Calculated properties

| formula | symmetry | case | functional | remark | principal ⁶⁹Ga hyperfine value (smallest in size) [MHz] | principal ⁶⁹Ga hyperfine value (middle in size) [MHz] | principal ⁶⁹Ga hyperfine value (largest in size) [MHz] |
|---|---|---|---|---|---|---|---|
| wurtzite GaN | P63mc | Sn on Ga's site next to interstitial H, charge +1, spin 1/2, about Cs symmetry, nucleus: Ga with 4 N at 1.93 to 1.97 Å, 3.2 Å from the atom with the most spin | DFT-HSE06 | this charge is never the stable one; the isotropic part lacks core polarization | -12.3 | -13.0 | -14.7 |
| β-Ga₂O₃ | - | Li-Zr pair (Li_{Ga}–Zr_{Ga}), charge 0, spin 1/2, on the Ga site with 4 O at a mean 1.84 Å and the Ga site with 6 O at a mean 2.00 Å, about C1 symmetry, nucleus: Ga with 4 O at 1.83 to 1.86 Å, 3.29 Å from the atom with the most spin | DFT-HSE06 | the isotropic part lacks core polarization | -16.1 | -17.3 | -17.7 |
| Hf1 O4 Zr1 | Pc | F-Ga pair (F_{O}–Ga_{Hf}), polar orthorhombic phase, Hf and Zr in alternate (001) planes, charge -1, spin 1/2, on the O site with 2 Hf and 1 Zr at a mean 2.11 Å, about C1 symmetry, nucleus: Ga with 3 O at 1.97 to 2.00 Å, part of the defect and with the most spin | DFT-HSE06 | this charge is never the stable one; the isotropic part lacks core polarization | 7475 | 7477 | 7612 |
| zinc blende GaAs | F-43m | As-Be pair (As_{Ga}–Be_{Ga}), charge 0, spin 1/2, about Cs symmetry, nucleus: Ga with 4 As at 2.45 to 2.46 Å, 14.16 Å from the atom with the most spin | DFT-HSE06 | the isotropic part lacks core polarization | 30.3 | 31.4 | 31.8 |